Calculated properties

The reaction Si-O + HBr → Si-Br + H-O of one molecule with one Si-O bond in Si₂₂C₂₂O₃₃H₆₆ model of organosilicate glass (SiCOH) with a methyl-to-silicon ratio of 1 (at one 1.65 Å bond picked for a low product, with the attacked Si bonded to 3 O and 1 C, and the leaving O to 2 Si at an angle of 128° to the bond) was studied in r2SCAN+rVV10 (remark: this method missed its lab check on reaction energies; the glass is a bond-switching model), where its reaction free energy (25 °C, 1 bar of each gas) equals 0.30 eV, its reaction free energy (400 °C, 1 bar of each gas) equals 0.84 eV and its reaction free energy (900 °C, 1 bar of each gas) equals 1.53 eV.
Within HSE06 on r2SCAN+rVV10 geometries, Zn/Si co-doped zinc-blende GaN (4.17% Zn and 4.17% Si, as fractions of cation sites) (stress-free, one quasi-random Ga44Zn2Si2N48 cell) (remark: this method missed its lab check) is found to have a calculated electronic band gap (counting any defect levels) of 2.60 eV.